Computed values

DFT-PBEsol predicts that Ba4MnNi3As4N2 in P1 (remark: doubtful: the cell and its end members may not have kept one structure) has an excess enthalpy over a mechanical mixture of C2/m Ba2Ni2As2N and C2/m Ba2Mn2As2N of -30.12 meV per atom.